DFT results

RbLiCdO2 (P3m1)
functional: DFT (PBEsol)
remark: doubtful
static relative permittivity: 11

cubic niobium rhodium silicide (NbRhSi) (F-43m, cubic)
functional: DFT (PBEsol)
remark: doubtful
static relative permittivity: 31

rhombohedral B2CdO6Si (R-3, rhombohedral)
functional: DFT (PBEsol)
static relative permittivity: 9

monoclinic calcium aluminum oxide (CaAl2O4) (P2_1/m, monoclinic)
functional: r2SCAN meta-GGA
static relative permittivity: 10

AgBiCl6Cs2 double perovskite (Fm-3m, cubic), -2.4% biaxial strain in the (001) plane, other dimensions held
functional: r2SCAN meta-GGA
static relative permittivity: 10

trigonal K2O6Rb2SSe (P3m1, trigonal)
functional: r2SCAN+D3(BJ)
static relative permittivity: 7

Mg2CdZnTe4 (P-42m)
functional: DFT (PBEsol)
static relative permittivity: 10

Rb2TiCl6 (P-3m1)
functional: r2SCAN meta-GGA
static relative permittivity: 8